Computed values

LiCaSb (Pnma, No. 62)
functional: r²SCAN
upper limit of the phonon spectrum: 372 cm⁻¹
phonon band centre: 188 cm⁻¹
equivalent Debye temperature for the first phonon frequency moment: 361 K
widest phononic band gap: 56 cm⁻¹
E_ZPE: 35.0 meV atom⁻¹
heat capacity per unit mass at constant volume and 298 K: 0.408 J/g·K

alpha-silver gallium oxide
functional: r²SCAN
max. polar LO freq.: 687 cm⁻¹